Calculated properties

monoclinic MgV2O2F8 (C2/m) was studied in DFT-LDA, where its energy of formation equals -3.07 eV/atom.